We ran DFT (r2SCAN) on MgZn7O8 [F-43m] and found that its magnetic moment is 0.0 μB per atom. When WFeB [Pnma] is calculated with DFT (r2SCAN), the formation energy is -0.3 eV per atom.